- Na2ZnO2 (space group I4/mmm): HSE06 unit-cell parameter a 3.406 Å, c 12.58 Å, mass per unit volume 3.263 g/cm3, mean nearest-neighbour distance 1.987 Å
- TiRh2Sn (space group Fmmm): r2SCAN unit-cell parameter a 5.826 Å, cell length b 5.827 Å, c 7.311 Å, mass per unit volume 9.965 g/cm3, mean nearest-neighbour distance 2.754 Å, mean nearest-neighbour (NN) distance of rhodium for a coordination number of 12 2.807 Å